bare ruthenium(0001), NH3 adsorbed on a full inhibitor layer of (dimethylamino)trimethylsilane (bound by SiMe3(NMe2) → SiC5H14N* + ½ H2; 1.9 per nm²), 1.57 nm² of surface per supercell / r2SCAN+rVV10 / shortest distance from the molecule's N to the surface's Ru 2.18 Å / net Bader charge of the adsorbed molecule 0.10 e